DFT results

Zn$_{15}$GeTe$_{16}$ (space group No. 217) was studied in a fit to the RPA's screening (on r2SCAN's bands), where its range-separation parameter equals 1.16 Å⁻¹.
TbAgSe$_{2}$ (space group No. 62) was studied in a fit to the RPA's screening (on r2SCAN's bands), where its range-separation parameter equals 1.24 Å⁻¹.
Within a fit to the RPA's screening (on r2SCAN's bands), NaTiS$_{4}$ (space group No. 14) is found to have a range-separation parameter of 1.24 Å⁻¹.
Within a fit to the RPA's screening (on r2SCAN's bands), BeGaAlO4 (space group Pnma) is found to have a range-separation parameter of 1.49 Å⁻¹.
Ag$_{4}$Hg$_{3}$Sn$_{2}$Se$_{9}$ (space group No. 1) was studied in a fit to the RPA's screening (on r2SCAN's bands), where its range-separation parameter equals 1.19 Å⁻¹.
Within a fit to the RPA's screening (on r2SCAN's bands), NaLaTi$_{2}$O$_{6}$ (space group No. 31) is found to have a range-separation parameter of 1.41 Å⁻¹.
monoclinic Cu$_{2}$GeS$_{3}$ was studied in a fit to the RPA's screening (on r2SCAN's bands), where its range-separation parameter equals 1.28 Å⁻¹.
Within a fit to the RPA's screening (on r2SCAN's bands), Ag$_{3}$ZnO$_{4}$ (space group No. 166) is found to have a range-separation parameter of 1.18 Å⁻¹.
Within a fit to the RPA's screening (on r2SCAN's bands), Pb$_{3}$Zr$_{2}$TiO$_{12}$ (space group No. 7) is found to have a range-separation parameter of 1.38 Å⁻¹.
NaLiBe$_{3}$O$_{4}$ (space group No. 88) was studied in a fit to the RPA's screening (on r2SCAN's bands), where its range-separation parameter equals 1.43 Å⁻¹.
AgTaF$_{8}$ (space group No. 63) was studied in a fit to the RPA's screening (on r2SCAN's bands), where its range-separation parameter equals 1.35 Å⁻¹.
Within a fit to the RPA's screening (on r2SCAN's bands), Dy4Be3Al3As9 (space group P-3m1) is found to have a range-separation parameter of 1.20 Å⁻¹.
Within a fit to the RPA's screening (on r2SCAN's bands), LiSr$_{2}$CuAs$_{2}$ (space group No. 59) is found to have a range-separation parameter of 1.21 Å⁻¹.
Within a fit to the RPA's screening (on r2SCAN's bands), Ba$_{3}$SrAg$_{8}$Si$_{4}$S$_{16}$ (space group No. 111) is found to have a range-separation parameter of 1.28 Å⁻¹.
Within a fit to the RPA's screening (on r2SCAN's bands), Cu2MgSiTe3S (space group #8) is found to have a range-separation parameter of 1.20 Å⁻¹.
Ba3MgSi2O8 (space group P-3m1) was studied in a fit to the RPA's screening (on r2SCAN's bands), where its range-separation parameter equals 1.41 Å⁻¹.